{"formula": "cubic Cu3Ni", "sg": "Pm-3m, cubic", "xc": "r²SCAN", "rigidity modulus [GPa]": 58, "Young's modulus E [GPa]": 158}
{"formula": "cubic Dy2Pb2O7", "sg": "Fd-3m, cubic", "xc": "HSE06", "remark": "without spin-orbit coupling", "HSE06 hole complexity factor": 4.0, "mh* in the lightest direction (HSE06) [m0]": 2.22, "largest eigenvalue of the HSE06 hole effective mass tensor [m0]": 2.22, "smallest HSE06 direct gap between the top two valence bands near the band edge [eV]": 0.00, "assured Nv*K* for holes (HSE06)": 4.0, "assured DOS mass md* for holes from HSE06 [m0]": 5.55}
{"formula": "cubic Pd3La", "sg": "Pm-3m, cubic", "xc": "a learned potential, quasi-harmonic to first order, on a structure that the potential relaxed and DFT didn't", "axial thermal expansivity (1/c)(dc/dT) at 300 K from an ML potential [×10⁻⁶ K⁻¹]": 13.1}
{"formula": "monoclinic Mo2ZrN4", "sg": "Cc, monoclinic", "case": "temperature: 300", "xc": "Boltzmann equation in r2SCAN", "average lattice thermal conductivity at 300 K from the Boltzmann transport equation with r2SCAN [W/m-K]": 20.32, "smallest eigenvalue of the κL tensor at 300 K (r2SCAN-BTE) [W/m-K]": 15.43, "ratio of κL in the most conductive direction to that in the least conductive at 300 K (Boltzmann transport, r²SCAN)": 1.63, "average phonon broadening relative to mode frequency at 300 K from the BTE with the r2SCAN functional [%]": 0.38, "proportion of κL due to wave-like phonon tunnelling at 300 K (Boltzmann equation, r2SCAN) [%]": 0.80}
{"formula": "triclinic Mo2NaO4", "sg": "P-1, triclinic", "xc": "r2SCAN+U", "mean atomic volume [Å^3/atom]": 14}
{"formula": "hexagonal NbS2 (niobium disulphide)", "sg": "P6_3/mmc, hexagonal", "xc": "r2SCAN+rVV10", "volumetric mass density [g/cc]": 4.49, "cohesion energy [eV atom⁻¹]": 5.49, "density of states at the Fermi level [per eV per atom]": 0.481, "experimental value": "NbS2 (phase not stated): density 4.6 g/cm³, cohesive energy 5.68 eV per atom"}
{"formula": "monoclinic Ga5As5H5IBr4", "sg": "Cm, monoclinic", "xc": "r2SCAN+rVV10 with independent particles and HSE06's gap, where absorption reaches 1 per μm", "remark": "0.33 eV above the gap", "optical absorption edge taken at α = 1 μm⁻¹ [eV]": 1.89}
{"formula": "monoclinic VO2F (vanadium dioxide fluoride)", "sg": "Cc, monoclinic", "xc": "HSE06", "calculated band gap [eV]": 3.3}
{"formula": "Bi12WMo3Te2O36", "sg": "P1", "xc": "r2SCAN, at 0 K, by one route", "Ps [μC/cm²]": 57.5}
{"formula": "monoclinic Ge4Mo3N9", "sg": "Pm, monoclinic", "xc": "r²SCAN", "second-highest principal plasma energy divided by the highest": 0.58, "fraction of incident solar radiation absorbed by a flat surface [%]": 70, "visible light transmission (VLT) at 200 nm film thickness [%]": 1, "localized surface plasmon resonance quality factor −ε1/ε2 at 555 nm": 0.00, "R(555 nm) [%]": 31, "reflectance contrast between polarisations at 555 nm [points]": 8}
{"formula": "half-Heusler SnAuMg", "sg": "F-43m, cubic", "xc": "r2SCAN, from the optical spectrum", "free-carrier plasma frequency ωp [eV]": 6.78}
{"formula": "orthorhombic TiMgSb2O8", "sg": "Immm, orthorhombic", "xc": "DD-r2SCANH with spin-orbit coupling", "DD-r²SCANH direct–fundamental gap difference Eg,dir − Eg [eV]": 0.00}